With r2SCAN ΔSCF on r2SCAN+rVV10 geometries, we obtain for a Si atom (bonded to H and 3 C) of intact adsorbed SiHMe3 on bare, distorted (100) surface of cubic TaN (coverage 0.65 × 10¹⁴ cm⁻²) (remark: not checked against measurements; the thin slab distorts; the surface is metastable, as it has a lower form; the slab is probably too thin, so it may be 0.4 eV off; at best metastable, as a reacted form is lower; the hole is probably overscreened in this small cell) a core-level Si 2p3/2 binding-energy shift (relative to Si bonded to H and 3 C in gaseous SiHMe3, after adding the adsorbate-free surface's work function) of -0.84 eV and a final-state (screening) part of the Si 2p3/2 shift (relative to Si bonded to H and 3 C in gaseous SiHMe3, after adding the adsorbate-free surface's work function) of -2.25 eV.

Calculations on a Si atom (in H2Si2; bonded to H and Si, and to 4 Ta of the surface; one of 2 alike) of reacted Si2H6 (split into H2Si2 (on Ta) and 4 × H (on Ta)) on pristine Ta(110) (coverage 0.81 × 10¹⁴ cm⁻²) with r2SCAN ΔSCF on r2SCAN+rVV10 geometries (remark: not checked against measurements; other products may be lower) yield a vacuum-referenced Si 2p3/2 binding-energy shift (work function of the adsorbate-free surface added) vs. gas-phase Si2H6 (Si bonded to 3 H and Si) of -3.00 eV, an initial-state contribution to the Si 2p3/2 core-level shift relative to Si bonded to 3 H and Si in gas-phase Si2H6 (work function of the adsorbate-free surface added) of 0.45 eV and a screening contribution to the Si 2p3/2 binding energy shift with respect to Si bound to 3 H and Si in gaseous Si2H6 (adsorbate-free surface work function added) of -3.45 eV.

With HSE06 ΔSCF on r2SCAN+rVV10 geometries, we obtain for a Si atom (in Cl5Si2; bonded to 2 Cl and Si, and to As of the surface) of reacted Si2Cl6 (split into Cl5Si2 (on As) and Cl (on Ga)) on bare (110) face of GaAs (coverage 0.74 × 10¹⁴ cm⁻²) (remark: not checked against measurements; other products may be lower) a Si 2p3/2 core-electron binding energy shift (ΔCEBE) relative to Si bound to 3 Cl and Si in an isolated Si2Cl6 molecule of -2.19 eV.

With HSE06 ΔSCF on r2SCAN+rVV10 geometries, we obtain for a Si atom (bonded to 3 Cl and Si; one of 2 alike) of intact adsorbed Si2Cl6 on TiO2(101) (anatase, clean surface) (coverage 0.86 × 10¹⁴ cm⁻²) (remark: not checked against measurements; at best metastable, as a reacted form is lower) a Si 2p3/2 core-electron binding energy shift (ΔCEBE) relative to Si bound to 3 Cl and Si in an isolated Si2Cl6 molecule of -0.37 eV.

With HSE06 ΔSCF on r2SCAN+rVV10 geometries, we obtain for a Si atom (bonded to 2 H, and to O of the surface) of intact adsorbed SiH2 on α-quartz SiO2(0001) with a geminal silanol density of 9.7 nm⁻² (coverage 0.70 × 10¹⁴ cm⁻²) (remark: not checked against measurements) a Si 2p3/2 BE shift from Si with 2 bonded H neighbors in SiH2 vapor of -2.56 eV.

With PBEsol ΔSCF on r2SCAN+rVV10 geometries, we obtain for a Si atom (bonded to H and 3 N) of intact adsorbed SiH(NMe2)3 on hydroxylated monoclinic ZrO2(-111), with 4.5 bridging OH per nm² (coverage 0.75 per nm²) (remark: not checked against measurements; a bond of the surface opens) a ΔEB(Si 2p3/2) vs. gas-phase SiH(NMe2)3 Si bonded to H and 3 N of 0.24 eV.

With HSE06 ΔSCF on r2SCAN+rVV10 geometries, we obtain for a Si atom (in Cl5Si2; bonded to 2 Cl and Si, and to P of the surface) of reacted Si2Cl6 (split into Cl5Si2 (on P) and Cl (on In)) on bare (110) face of InP (coverage 0.68 × 10¹⁴ cm⁻²) (remark: not checked against measurements; other products may be lower) a Si 2p3/2 core-electron binding energy shift (ΔCEBE) relative to Si bound to 3 Cl and Si in an isolated Si2Cl6 molecule of -2.13 eV.

Calculations on a Si atom (in Cl3Si; bonded to 3 Cl, and to O of the surface) of the adsorbed product of the step Si2Cl6 → SiCl3* + SiCl3* (SiCl3 = trichlorosilyl) on bare (100) face of MgO (coverage 0.71 × 10¹⁴ cm⁻²) with PBEsol ΔSCF on r2SCAN+rVV10 geometries (remark: not checked against measurements; the product may have lower forms) yield a Si 2p3/2 core-electron binding energy shift (ΔCEBE) relative to Si bound to 3 Cl and Si in an isolated Si2Cl6 molecule of -1.06 eV.

Calculations on a Si atom (bonded to N and 3 C; one of 2 alike) of intact adsorbed SiMe3(NHSiMe3) on amorphous HfO2 with 6.7 F per nm² (coverage 0.84 per nm²) with PBEsol ΔSCF on r2SCAN+rVV10 geometries (remark: not checked against measurements; one small patch, and a learned potential made the glass; the surface is metastable, as it has a lower form) yield a Si 2p3/2 binding energy shift referenced to Si bonded to N and 3 C in gaseous SiMe3(NHSiMe3) of 0.39 eV.

With PBEsol ΔSCF on r2SCAN+rVV10 geometries, we obtain for a Si atom (in SiH2; bonded to 2 H, and to 4 Cu of the surface) of reacted SiH2I2 (split into SiH2 (on Cu) and 2 × I (on Cu)) on pristine Cu(100) (coverage 0.99 × 10¹⁴ cm⁻²) (remark: not checked against measurements; other products may be lower) a work-function-corrected Si 2p3/2 BE shift (adsorbate-free surface Φ added) relative to Si coordinated by 2 H and 2 I in gas-phase SiH2I2 of -4.05 eV.

With PBEsol ΔSCF on r2SCAN+rVV10 geometries, we obtain for a Si atom (in C6H14NSi; bonded to 2 H and N, and to N of the surface) of reacted SiH3(NiPr2) (split into C6H14NSi (on N and Si), H (on Si) and 2 × H (on N)) on clean (0001) surface of β-Si3N4 (coverage 0.67 × 10¹⁴ cm⁻²) (remark: not checked against measurements; the surface is metastable, as it has a lower form; other products may be lower) a Si 2p3/2 photoelectron binding-energy shift ΔEb, taking Si bonded to 3 H and N in gaseous SiH3(NiPr2) as zero of 0.05 eV.

With r2SCAN ΔSCF on r2SCAN+rVV10 geometries, we obtain for a Si atom (in ClH2Si; bonded to 2 H and Cl, and to O of the surface) of reacted SiH2Cl2 (split into ClH2Si (on La and O) and Cl (on La)) on bare hexagonal La2O3(0001) (coverage 0.83 per nm²) (remark: not checked against measurements; other products may be lower; a little less sure, as it converged slowly) a Si 2p3/2 core-level shift relative to Si bonded to 2 H and 2 Cl in gas-phase SiH2Cl2 of -2.38 eV and a relaxation part of the Si 2p3/2 XPS chemical shift relative to silicon bonded to 2 hydrogen and 2 chlorine atoms in gas-phase SiH2Cl2 of -1.17 eV.

Calculations on a Si atom (in Cl5Si2; bonded to 3 Cl and Si) of the adsorbed product of the step O-H* + Si2Cl6 → O-Si(SiCl3)Cl2* + HCl (SiCl3 = trichlorosilyl) on (0001) face of GaN with three quarters of its outermost gallium atoms bound to OH and the remainder to H2O (coverage 0.95 × 10¹⁴ cm⁻²) with r2SCAN ΔSCF on r2SCAN+rVV10 geometries (remark: not checked against measurements; the slab has an unscreened polarization field; the surface is metastable, as it has a lower form; the product may have lower forms) yield a Si 2p3/2 core-electron binding energy shift (ΔCEBE) relative to Si bound to 3 Cl and Si in an isolated Si2Cl6 molecule of -1.69 eV, an initial-state Si 2p3/2 CLS vs. Si with 3 Cl and one Si as nearest neighbors in Si2Cl6 vapor of -0.77 eV and a final-state contribution to the Si 2p3/2 core-level shift relative to Si bonded to 3 Cl and Si in gas-phase Si2Cl6 of -0.92 eV.

With HSE06 ΔSCF on r2SCAN+rVV10 geometries, we obtain for a Si atom (in C3H9Si; bonded to 3 C, and to O of the surface) of reacted SiMe3Cl (split into C3H9Si (on O) and Cl (on Sn)) on SnO2(110) (rutile, clean surface) (coverage 0.78 × 10¹⁴ cm⁻²) (remark: not checked against measurements; other products may be lower) a core-level shift (CLS) of Si 2p3/2 relative to the Si atom with 3 C and one Cl as nearest neighbors in the free Me3SiCl molecule of -0.22 eV.

With r2SCAN ΔSCF on r2SCAN+rVV10 geometries, we obtain for a Si atom (in Cl5Si2; bonded to 2 Cl and Si, and to As of the surface) of reacted Si2Cl6 (split into Cl5Si2 (on As) and Cl (on Ga)) on bare (110) face of In0.5Ga0.5As (coverage 0.69 × 10¹⁴ cm⁻²) (remark: not checked against measurements; the alloy is an ordered stand-in; other products may be lower) a Si 2p3/2 core-electron binding energy shift (ΔCEBE) relative to Si bound to 3 Cl and Si in an isolated Si2Cl6 molecule of -2.30 eV, an initial-state Si 2p3/2 CLS vs. Si with 3 Cl and one Si as nearest neighbors in Si2Cl6 vapor of -0.34 eV and a final-state contribution to the Si 2p3/2 core-level shift relative to Si bonded to 3 Cl and Si in gas-phase Si2Cl6 of -1.96 eV.

With RPBE ΔSCF on r2SCAN+rVV10 geometries, we obtain for a Si atom (in SiH2; bonded to 2 H, and to 2 Pt of the surface) of the adsorbed product of the step SiH2Cl* → SiH2* + Cl* (earlier: SiH2Cl2 dissociates at its bond to Cl) on bare Pt(111) (coverage 0.94 per nm²) (remark: not checked against measurements; the program warned about the relaxation's electronic state; the product may have lower forms) a work-function-corrected Si 2p3/2 BE shift (adsorbate-free surface Φ added) relative to Si coordinated by 2 H and 2 Cl in gas-phase SiH2Cl2 of -3.78 eV.